Q: What does DFT-PBEsol give for a (100) slab of U2Fe2Sn (P4/mbm) (film thickness 7.2 Å)?
A: The mean distance to the nearest neighbour is 2.439 Å, the distance between the film's outermost nuclei is 5.911 Å and the shortest distance between two atoms is 2.264 Å.

Q: What does DFT-r2SCAN give for the (100) surface of YbAg2Si2 (I4/mmm) (4.1 Å film)?
A: The mean distance to the nearest neighbour is 2.527 Å, the distance between the film's outermost nuclei is 2.086 Å and the shortest distance between two atoms is 2.314 Å.

Task: estimate the DFT-r2SCAN result for the (110) surface of ZrNi2Sn (Fm-3m) (4.4 Å film).
Answer: mean distance to the nearest neighbour 2.555 Å, distance between the film's outermost nuclei 2.505 Å and shortest distance between two atoms 2.530 Å

Task: estimate the DFT-HSE06 result for a (100) slab of weissbergite (thallium antimony sulfide) (P-1) (film thickness 8.6 Å).
Answer: mean distance to the nearest neighbour 2.563 Å, distance between the film's outermost nuclei 6.843 Å and shortest distance between two atoms 2.328 Å

Task: estimate the DFT-HSE06 result for the (010) surface of ZnSnPSb (Cc) (4.2 Å film).
Answer: mean distance to the nearest neighbour 2.455 Å, distance between the film's outermost nuclei 2.844 Å and shortest distance between two atoms 2.328 Å

Task: estimate the DFT-PBEsol result for a (110) slab of IrPtGe4 (ca. 8 Å thick, outermost iridium exchanged for palladium).
Answer: mean distance to the nearest neighbour 2.546 Å, height between the outermost atoms 6.432 Å and distance from a replaced site to the nearest atom of the rest of the film 2.510 Å

Task: estimate the DFT-r2SCAN result for the (100) surface of LaCoIrGe2 (I-4m2) (6.1 Å film).
Answer: mean distance to the nearest neighbour 2.469 Å, distance between the film's outermost nuclei 4.468 Å and shortest distance between two atoms 2.282 Å

Q: What does DFT-r2SCAN give for the (010) surface of Ti3V2C5 (C2/m) (8.4 Å film)?
A: The mean distance to the nearest neighbour is 2.054 Å, the distance between the film's outermost nuclei is 6.443 Å and the shortest distance between two atoms is 1.934 Å.